InPd3Sb2 [Cmcm] by r2SCAN -> elastic stiffness constant C44 60.4 GPa, elastic stiffness constant C55 55.0 GPa, elastic stiffness constant C66 16.2 GPa
Pb2Cu7As6O24 [P-1] by r2SCAN -> elastic stiffness constant C44 41.8 GPa, elastic stiffness constant C55 44.7 GPa, elastic stiffness constant C66 34.5 GPa, elastic stiffness constant C14 2.2 GPa, elastic stiffness constant C15 1.9 GPa, elastic stiffness constant C16 19.2 GPa
Ga4PdRu3 [Pmmm] by r2SCAN -> elastic stiffness constant C44 104 GPa, elastic stiffness constant C55 95.6 GPa, elastic stiffness constant C66 108 GPa
AlAuAgY [F-43m] by r2SCAN -> elastic stiffness constant C11 125 GPa, elastic stiffness constant C12 91.0 GPa, elastic stiffness constant C44 12.4 GPa